DFT results

* perovskite (CaTiO3)_8 containing 6 Ca-site La and 6 Ti-site Al, single quasi-random supercell, zero stress: r2SCAN+rVV10 (remark: not checked against measurements) formation energy relative to 0.25 perovskite CaTiO3 + 0.75 perovskite LaAlO3 66.1 meV per formula unit